Simulation summary

According to ωB97M-V//r2SCAN+rVV10, the reaction O-H* + MoCp2H2 → O-MoH2(C5H5)* + CpH (MoCp2H2 = bis(cyclopentadienyl)dihydridomolybdenum) on amorphous HfO2 with 6.7 OH per nm² (1.19 nm² cell) (remark: r2SCAN+rVV10 missed its lab check on barriers; one patch of a glass that a learned potential made) has an activation barrier (from the adsorbed state) of 2.47 eV and a transition-state energy (relative to the separated reactants) of 0.94 eV.
According to ωB97M-V//r2SCAN+rVV10, the reaction Mo(CO)6 → MoC6O6(NH2)* (in which the surface's Si-N bond parts, with what it took from the surface in brackets) on (101)-oriented α-cristobalite SiO2 capped with 4.9 NH2 per nm² of surface (A = 1.63 nm² per cell) (remark: r2SCAN+rVV10 missed its lab check on barriers; the slab has a lower form; the surface is metastable, as it has a lower form) has an activation barrier (from the adsorbed state) of 1.76 eV and a transition-state energy (relative to the separated reactants) of 1.23 eV.
According to RPBE//r2SCAN+rVV10, the reaction CH3O3S* → CH3O2S* + O* at a full inhibitor layer of methanesulfonic acid (bound by MeSO3H → CH3SO3* + ½ H2; 5.6 per nm²) on clean TiN(100) surface (A = 1.78 nm² per cell) (remark: r2SCAN+rVV10 missed its lab check on layers' densities and losses) has an activation barrier of 1.75 eV.
At the rev-vdW-DF2//r2SCAN+rVV10 level, the reaction MoO2Cl2 → MoO2Cl2 (which only trades Cl with the surface, and is left with no bond to it) on Cu(100) with 0.5 ML Cl in fourfold hollows, c(2×2) (A = 1.01 nm² per cell) (remark: r2SCAN+rVV10 missed its lab check on barriers; a higher saddle may lie on the way; the saddle may be that of another motion) shows an activation barrier (from the adsorbed state) of 0.68 eV and a transition-state energy (relative to the separated reactants) of 0.34 eV.